Simulation summary

amorphous InGaZnO4 of low density (4.75 g/cm³), O atom (bonded to 2 In and 1 Ga at 1.85 to 2.18 Å), defect-free, quenched sample 3; LAK on r2SCAN geometries (remark: such values missed their lab check; a learned potential made the glass); ¹⁷O C_Q: 5.23 MHz
HMe-amd adsorbed on Al/Co-terminated CoAl(110), HMe-amd: N,N'-dimethylacetamidine; detailed balance with unit sticking on r2SCAN+rVV10//rev-vdW-DF2 (remark: the same calculation in rev-vdW-DF2 missed its lab check on binding energies; the slab's lower magnetic state isn't used); log10 of the thermal desorption rate constant k_des in s⁻¹ at 200 °C: -2.3; log10 of the thermal desorption rate constant k_des in s⁻¹ at 300 °C: 1.6; log10 of the thermal desorption rate constant k_des in s⁻¹ at 400 °C: 4.3
a-SiO2 (4.1 OH/nm²), C atom (in C5H15N2Si; bonded to 3 H and Si) of the adsorbed product of the step O-H* + SiMe2(NMe2)2 → O-SiMe(NMe2)2* + CH4, areal coverage of 0.69 per square nanometer; HSE06 ΔSCF on r2SCAN+rVV10 geometries (remark: its lab check passed, but had no case like this; one small patch, and a learned potential made the glass; the surface is metastable, as it has a lower form; the product may have lower forms); C 1s core-level binding energy (CLBE, from the surface's pre-adsorption vacuum level, aligned to one measured peak): 290.06 eV
Y3Ru (space group Pnma), r2SCAN structure, axes c < a < b; r2SCAN + Boltzmann transport with a constant relaxation time (remark: this method missed its lab check on Hall coefficients for a constant mean free path); ordinary R_H (B ∥ a, B → 0, 295 K): -4.55 ×10⁻¹⁰ m³/C; ordinary R_H (B ∥ b, B → 0, 295 K): -6.51 ×10⁻¹⁰ m³/C; ordinary Hall coefficient R_0 in the low-field limit (T = 295 K, H ∥ c, negative for electrons): 2.61 ×10⁻¹⁰ m³/C; direction-averaged initial slope dρ_H/dB of the ordinary Hall resistivity at 295 K (negative if electron-like): -2.82 ×10⁻¹⁰ m³/C